formula & symmetry & method & enthalpy of formation [eV/atom] \\
\hline
vacancy-ordered double perovskite Cs₂SnCl₆ & - & DFT (r2SCAN) & -1.8 \\
YB₂C₂ & P4/mbm & DFT (PBEsol) & -0.5 \\